rev-vdW-DF2 predicts that F substituted for one Mo atom 2.3 Å beneath the Mo/Si-terminated tetragonal MoSi2(110) surface (F displaced from the lattice site after relaxation) (remark: this method missed its lab check on pure metals) has a substitution energy (F taken from gaseous HF minus ½ H2, Mo returned to solid Mo) of 3.90 eV and a segregation energy (from the like site 4.6 Å deep, negative if this site is favored) of -0.38 eV. r2SCAN+rVV10 on rescaled rev-vdW-DF2 geometries gives substitutional Ga at a site 3.7 Å below the Cu(110) surface (remark: the same calculation in rev-vdW-DF2 missed its lab check on pure metals) a substitution energy (Ga taken from gaseous GaH3 minus 3/2 H2, Cu returned to solid Cu) of -1.96 eV. r2SCAN+rVV10 on rescaled rev-vdW-DF2 geometries predicts that substitutional Ti at a site 3.7 Å below the Rh(100) surface (remark: the same calculation in rev-vdW-DF2 missed its lab check on pure metals) has a substitution energy (Ti taken from solid Ti, Rh returned to solid Rh) of -2.34 eV. rev-vdW-DF2 predicts that In in place of one Ru atom 4.3 Å below the Al-terminated RuAl(100) surface (remark: this method missed its lab check on pure metals) has a substitution energy (In taken from gaseous InH3 minus 3/2 H2, Ru returned to solid Ru) of -0.99 eV. RPBE on rescaled rev-vdW-DF2 geometries predicts that Cl in place of one Si atom in the top plane of the Si-terminated C49-TiSi2(021) surface (axes a < c < b, Cl relaxes off the site) (remark: the same calculation in rev-vdW-DF2 missed its lab check on pure metals; the real surface would probably be partly covered by its own adatoms) has a substitution energy (Cl taken from gaseous HCl minus ½ H2, Si returned to solid Si) of -1.10 eV and a segregation energy (from the like site 5.4 Å deep, negative if this site is favored) of -4.30 eV. r2SCAN+rVV10 on rescaled rev-vdW-DF2 geometries predicts that one O solute atom at a substitutional site 2.0 Å under the FM Ni(111) surface (O displaced from the lattice site after relaxation) (remark: the same calculation in rev-vdW-DF2 missed its lab check on pure metals; metastable, as the impurity lies over 1 eV lower away from the site) has a substitution energy (O taken from gaseous H2O minus H2, Ni returned to ferromagnetic solid Ni) of 2.89 eV and a segregation energy (from the like site 4.0 Å deep, negative if this site is favored) of -0.12 eV. RPBE on rescaled rev-vdW-DF2 geometries predicts that a single I-for-Al substitution in the surface plane of IrAl(110) with mixed Al/Ir termination (I displaced from the lattice site after relaxation) (remark: the same calculation in rev-vdW-DF2 missed its lab check on pure metals) has a substitution energy (I taken from gaseous HI minus ½ H2, Al returned to solid Al) of 1.60 eV and a segregation energy (from the like site 4.4 Å deep, negative if this site is favored) of -6.08 eV. r2SCAN+rVV10 on rescaled rev-vdW-DF2 geometries predicts that Ge in place of one N atom in the top plane of the N-terminated ε-TaN(10-11) surface (Ge displaced from the lattice site after relaxation) (remark: the same calculation in rev-vdW-DF2 missed its lab check on pure metals; metastable, as the impurity lies lower away from the site) has a substitution energy (Ge taken from solid Ge, N returned to gaseous NH3 minus 3/2 H2) of 1.52 eV and a segregation energy (from the like site 4.8 Å deep, negative if this site is favored) of -5.03 eV.